Computed values

According to r2SCAN + T-matrix and Boltzmann transport, Nᵢ in zinc-blende BP (F-43m) (charge -1, no free-carrier scattering, 1e20 defects/cm³) (remark: this method missed its lab check on dopants that give free carriers; rough, as an atom is too loosely held to be harmonic) has an average inverse relaxation time for phonon-defect scattering at 1.5 THz of 0.052 ns⁻¹, an average inverse relaxation time for phonon-defect scattering at 2 THz of 49 ns⁻¹, an average inverse relaxation time for phonon-defect scattering at 3 THz of 0.81 ns⁻¹, an average inverse relaxation time for phonon-defect scattering at 4 THz of 2.3 ns⁻¹, an average inverse relaxation time for phonon-defect scattering at 6 THz of 52 ns⁻¹ and an average inverse relaxation time for phonon-defect scattering at 8 THz of 80 ns⁻¹. According to HSE06 (partly with r2SCAN force constants) + T-matrix and Boltzmann transport, Ta_Ga in ZnInGaO₄ (R3m) (ordered model, charge +2, no free-carrier scattering, 1e20 defects/cm³) (remark: the same calculation in r2SCAN missed its lab check on dopants that give free carriers; the defect's scattering is probably a little low; the real, disordered material conducts heat much less well) has an average inverse relaxation time for phonon-defect scattering at 1.5 THz of 3.2 ns⁻¹. According to PBEsol (partly with r2SCAN force constants) + T-matrix and Boltzmann transport, Sb_Zn in ZnO (charge +2, 1 unpaired electron, no free-carrier scattering, 1e20 defects/cm³) (remark: the same calculation in r2SCAN missed its lab check on dopants that give free carriers; the defect's scattering is probably a little low; leaves out scattering by the defect's spin or reorientation) has an average inverse relaxation time for phonon-defect scattering at 1.5 THz of 120 ns⁻¹, an average inverse relaxation time for phonon-defect scattering at 2 THz of 120 ns⁻¹, an average inverse relaxation time for phonon-defect scattering at 3 THz of 71 ns⁻¹ and an average inverse relaxation time for phonon-defect scattering at 4 THz of 57 ns⁻¹. At the HSE06 (partly with r2SCAN force constants) + T-matrix and Boltzmann transport level, Ruᵢ in AlN (charge +2, no free-carrier scattering, 1e20 defects/cm³) (remark: the same calculation in r2SCAN missed its lab check on dopants that give free carriers; the defect's scattering is probably a little low) shows an average inverse relaxation time for phonon-defect scattering at 2 THz of 2.3 ns⁻¹, an average inverse relaxation time for phonon-defect scattering at 3 THz of 14 ns⁻¹, an average inverse relaxation time for phonon-defect scattering at 4 THz of 54 ns⁻¹, an average inverse relaxation time for phonon-defect scattering at 6 THz of 230 ns⁻¹, an average inverse relaxation time for phonon-defect scattering at 8 THz of 160 ns⁻¹ and an average inverse relaxation time for phonon-defect scattering at 12 THz of 190 ns⁻¹. At the HSE06 (partly with r2SCAN force constants) + T-matrix and Boltzmann transport level, Se_O in beta-Ga₂O₃ (C2/m) (threefold (two octahedral Ga neighbors) O site, charge +2, Se relaxed off the site, no free-carrier scattering, 1e20 defects/cm³) (remark: the same calculation in r2SCAN missed its lab check on dopants that give free carriers; the defect's scattering is probably a little low) shows an average inverse relaxation time for phonon-defect scattering at 1.5 THz of 15 ns⁻¹, an average inverse relaxation time for phonon-defect scattering at 2 THz of 79 ns⁻¹, an average inverse relaxation time for phonon-defect scattering at 3 THz of 120 ns⁻¹, an average inverse relaxation time for phonon-defect scattering at 4 THz of 150 ns⁻¹ and an average inverse relaxation time for phonon-defect scattering at 6 THz of 140 ns⁻¹. According to HSE06 (partly with r2SCAN force constants) + T-matrix and Boltzmann transport, Coᵢ in zinc-blende SiC (charge -1, no free-carrier scattering, 1e20 defects/cm³) (remark: the same calculation in r2SCAN missed its lab check on dopants that give free carriers; the defect's scattering is probably a little low) has an average inverse relaxation time for phonon-defect scattering at 2 THz of 0.44 ns⁻¹, an average inverse relaxation time for phonon-defect scattering at 3 THz of 3.4 ns⁻¹, an average inverse relaxation time for phonon-defect scattering at 4 THz of 23 ns⁻¹, an average inverse relaxation time for phonon-defect scattering at 6 THz of 330 ns⁻¹, an average inverse relaxation time for phonon-defect scattering at 8 THz of 83 ns⁻¹ and an average inverse relaxation time for phonon-defect scattering at 12 THz of 50 ns⁻¹. At the HSE06 (partly with r2SCAN force constants) + T-matrix and Boltzmann transport level, Ca_In in bixbyite In₂O₃ (Ia-3) (C2-symmetric In site, charge +1, no free-carrier scattering, 1e20 defects/cm³) (remark: the same calculation in r2SCAN missed its lab check on dopants that give free carriers; the defect's scattering is probably a little low) shows an average inverse relaxation time for phonon-defect scattering at 0.5 THz of 0.060 ns⁻¹, an average inverse relaxation time for phonon-defect scattering at 1 THz of 0.92 ns⁻¹, an average inverse relaxation time for phonon-defect scattering at 1.5 THz of 4.7 ns⁻¹, an average inverse relaxation time for phonon-defect scattering at 2 THz of 16 ns⁻¹, an average inverse relaxation time for phonon-defect scattering at 3 THz of 57 ns⁻¹ and an average inverse relaxation time for phonon-defect scattering at 4 THz of 73 ns⁻¹. At the r2SCAN + T-matrix and Boltzmann transport level, Mn on Ga's site in wurtzite GaN (P63mc) (charge +2, 2 unpaired electrons, no free-carrier scattering, 1e20 defects/cm³) (remark: this method missed its lab check on dopants that give free carriers; the defect's scattering is probably a little low; leaves out scattering by the defect's spin or reorientation; the change in the bonds probably reaches beyond the atoms calculated) shows an average inverse relaxation time for phonon-defect scattering at 1 THz of 0.014 ns⁻¹, an average inverse relaxation time for phonon-defect scattering at 1.5 THz of 0.085 ns⁻¹, an average inverse relaxation time for phonon-defect scattering at 2 THz of 0.32 ns⁻¹, an average inverse relaxation time for phonon-defect scattering at 3 THz of 2.3 ns⁻¹, an average inverse relaxation time for phonon-defect scattering at 4 THz of 13 ns⁻¹ and an average inverse relaxation time for phonon-defect scattering at 6 THz of 57 ns⁻¹.